First-principles data

Within DFT (LDA), SnSi$_2$C$_3$ in P3m1 is found to have a density of states within about 0.2 eV of the Fermi level of 0.245 states/eV per atom.

CaMgZn2Al2 in P-3m1 was studied in SevenNet-0 (machine-learned potential), where its shear modulus (Hill average) equals 19.17 GPa, its Young's modulus (Hill average) equals 50.64 GPa, its elastic constant C11 equals 98.11 GPa, its elastic constant C12 equals 48.05 GPa, its elastic constant C13 equals 32.28 GPa and its elastic constant C33 equals 45.56 GPa.

K$_2$MgI$_4$ in Cmmm was studied in DFT-PBEsol, where its lowest optical phonon at the zone centre (negative if imaginary) equals 41.31 cm⁻¹.

Within DFT-r2SCAN, Ni$_2$AuAl in F-43m (at the lattice parameters of Ni$_2$AuSn) is found to have a density of states within about 0.2 eV of the Fermi level of 0.705 states/eV per atom, a mean Fermi velocity of 4.823 10⁵ m/s and a largest spin moment on one atom of 0.001 μB.

Within DFT-r2SCAN, RuGaCl$_6$ in R-3 is found to have a net moment of 0.12 μB per atom.

Mn3Pb in P63/mmc (at 2 GPa) was studied in DFT-HSE06, where its calculated band gap equals 0.00 eV.

Within DFT-HSE06, RbNaCuP in P2$_1$/m is found to have a volume of 26.8 Å³ per atom.

Ta$_3$CdN in Cmcm was studied in DFT-PBEsol, where its lowest optical phonon at the zone centre (negative if imaginary) equals 71.40 cm⁻¹.

CaMgTi4O8 in Amm2 was studied in PBEsol+DMFT, where its calculated band gap equals 0.00 eV.

NbPt5Zn2 in I4/mmm (-3% biaxial strain in the (001) plane) was studied in DFT-r2SCAN, where its lattice constant a equals 3.847 Å, its lattice constant c equals 15.82 Å, its density equals 17.01 g/cm³, its mean distance to the nearest neighbour equals 2.683 Å, its shortest distance from Zn to its first shell of neighbours equals 2.670 Å and its longest distance from Zn to its first shell of neighbours equals 2.769 Å.

LaSnO2Br in Cm was studied in N12 (remark: doubtful), where its mean electron mass equals 4.14 electron masses.

Within GLLB-SC, BaSrGe$_2$Se$_4$ in P2/m is found to have a mean electron mass of 0.27 electron masses.

Within PBEsol+SOC, NbMo in Cmmm is found to have a density of states within about 0.2 eV of the Fermi level of 0.628 states/eV per atom and a mean Fermi velocity of 7.484 10⁵ m/s.

PbCdSe2 in P63mc (-4.5% uniaxial strain along [11-20]) was studied in DFT-HSE06, where its calculated smallest direct gap equals 1.647 eV.

C$_{28}$H$_{20}$N$_2$O$_2$S$_2$ in P2$_1$/c (under 1 GPa pressure) was studied in r2SCAN+D3(BJ) (remark: without LO-TO splitting), where its top optical phonon equals 3246 cm⁻¹.

Within rev-vdW-DF2, ZrSnPtSe$_6$ in P3m1 is found to have a volume of 24.0 Å³ per atom.

FeCo$_7$ in P-6m2 was studied in DFT-PBEsol, where its energy of formation equals 0.02 eV per atom.

MgSc2Sn2 in P4/mbm was studied in optPBE-vdW, where its volume equals 23.6 Å³ per atom.

Within DFT-r2SCAN, Sc$_5$Ni in C2/m (under 2 GPa pressure) is found to have a volume of 21.2 Å³ per atom.

CrSCl (chromium sulfide chloride) in P3m1 was studied in rev-vdW-DF2+SOC, where its net moment equals 1.00 μB per atom.

Within PET-OMAD-S (machine-learned potential), Ga$_3$Al$_5$PAs$_7$ in Pm (-0.8% axial strain in the [001] direction) is found to have a volume of 22.4 Å³ per atom.

Within DFT-PBEsol, Sr$_2$TeSe$_2$ in I4/mmm (under 4 GPa pressure) is found to have a calculated band gap of 0.82 eV.

LiNbCoAl in F-43m (-1.6% axial strain in the [110] direction) was studied in DFT-HSE06, where its onset of strong absorption (10 per μm) equals 1.770 eV, its reflectance at 589 nm equals 55.60 %, its refractive index at 589 nm equals 6.445, its extinction coefficient at 589 nm equals 1.623, its refractive index at 193 nm equals 1.671 and its extinction coefficient at 193 nm equals 2.090.

Within DFT-r2SCAN, InGaAl3Sb5 in Cm (+1.6% biaxial strain in the (001) plane, other dimensions held) is found to have a mean electron mass of 0.06 electron masses.

IrNi$_5$ in P-62m (under 8 GPa pressure) was studied in DFT-r2SCAN, where its volume equals 10.9 Å³ per atom.

TaPb$_2$ in Fddd was studied in DFT-r2SCAN, where its calculated band gap equals 0.00 eV.

CsHg2TlTe4 in I222 was studied in DFT-HSE06, where its calculated band gap equals 1.81 eV.

Within DFT-r2SCAN, K2TeBrCl5 in I4mm (+2.4% uniaxial strain along [100]) is found to have a volume of 30.6 Å³ per atom.

Within PET-OMat-S (machine-learned potential), UCu$_2$P$_2$O$_{10}$ in C2/m is found to have a volume of 13.6 Å³ per atom.

CoNi$_3$Se$_4$ in P-43m ((110) in-plane biaxial strain of -1.5%, no out-of-plane cell relaxation) was studied in DFT-r2SCAN, where its net moment equals 0.17 μB per atom.

WAs in I4$_1$md was studied in DFT-HSE06, where its volume equals 16.0 Å³ per atom.

Within MACE-MPA-0 (machine-learned potential), ZrAgSn in I4/mmm is found to have an energy of formation of -0.31 eV per atom.